DFT results

Formula & Case & Method & Remark & Result \\
\hline
amorphous In-Zn oxide (In:Zn = 1:5) & Zn atom (bonded to 4 O; to 5 O without the defect; 2.28 Å from the defect) at interstitial H (charge +1; as a hydroxyl; nearest metals Zn at 2.3 Å, Zn at 2.4 Å, Zn at 2.8 Å, Zn at 2.8 Å and Zn at 2.8 Å) & LAK on r²SCAN geometries & such values missed their lab check; a learned potential made the glass & quadrupole coupling C_Q of ⁶⁷Zn 27.4 MHz \\
amorphous oxide of Ga and Zn in the atomic ratio 1:2 & Zn atom (bonded to 4 O; 3.78 Å from the defect) at an O vacancy (charge 0; the missing O was bonded to 2 Ga and 2 Zn; nearest metals Ga at 1.5 Å, Zn at 1.5 Å, Ga at 1.9 Å, Zn at 2.9 Å and Ga at 3.5 Å) & LAK on r²SCAN geometries & such values missed their lab check; a learned potential made the glass & quadrupole coupling C_Q of ⁶⁷Zn 32.8 MHz \\
amorphous oxide of Ga and Zn in the atomic ratio 1:5 & Zn atom (bonded to 4 O; 3.69 Å from the defect) at an O vacancy (charge 0; the missing O was bonded to 1 Ga and 3 Zn; nearest metals Ga at 1.4 Å, Zn at 1.7 Å, Zn at 2.0 Å, Zn at 2.3 Å and Zn at 3.4 Å) & r2SCAN & such values missed their lab check; a learned potential made the glass & quadrupole coupling C_Q of ⁶⁷Zn 21.6 MHz; field-gradient asymmetry η 0.38 \\
amorphous In-Zn oxide (In:Zn = 1:2) & Zn atom (bonded to 4 O at 1.90 to 2.06 Å), defect-free, quenched sample 6 & LAK on r²SCAN geometries & such values missed their lab check; a learned potential made the glass & quadrupole coupling C_Q of ⁶⁷Zn 28.6 MHz \\